| formula | space group | case | method | remark | result |
|---|---|---|---|---|---|
| antipolar orthorhombic (Pbca) HfO2 with N on 1.56% of the anion sites and F on 1.56% of the anion sites | - | fully relaxed Hf$_{32}$O$_{62}$NF supercell | DFT (r2SCAN) | not checked against measurements | shortest pseudocubic lattice parameter 5.011 Å; middle pseudocubic lattice parameter 5.071 Å; longest cell edge in the pseudocubic setting 5.229 Å |
| wurtzite GaN | P63mc | Mg on Ga's site next to Sn on Ga's site, charge 0, atom: Sn with 4 N at 2.01 to 2.07 Å, part of the defect | HSE06 ΔSCF on r2SCAN geometries | such values missed their lab check, which had only other elements | Sn 3d core-level binding energy shift relative to substitutional Sn on the Ga site in charge state +1 -0.48 eV |
| MoH2Cp2 adsorbed on Mo(321) precovered with 6.6 CO per nm² | - | in-plane cell area 1.67 nm² | r2SCAN+rVV10//rev-vdW-DF2 | the same calculation in rev-vdW-DF2 missed its lab check on clean surfaces; an adsorbate's ring lies on the surface, and has nearly left its metal; it may split as it lands | adsorption energy difference from the bare surface (positive if weaker) 1.37 eV |
| unsupported (111) nanosheet comprising 6 cationic layers of orthorhombic Pca21-ZrO$_2$ | - | polar axis c, with 1 × (OH⁻ added on the positive face and H⁺ added on the negative face), doped with 1 La for Zr and 1 interstitial H per 46 Å² cell, dopants in the middle layers | r2SCAN+rVV10 | not checked against measurements | site-averaged lanthanum effective coordination number 7.1; average length of the bonds formed by lanthanum 2.400 Å; average Bader charge of La 2.16 e; distance between the closest pair of La and H atoms 3.87 Å; avg. bond-vector change (far from dopants) 0.02 Å |